Calculated properties

r2SCAN+rVV10 predicts that I4/mmm In(101) on P63mc MoN(11-20) has a work of separation of 2.04 J/m2, a shortest nearest-neighbour distance across the interface of 2.27 Å and a contact potential difference Φ(In) − Φ(MoN) of -0.160 eV.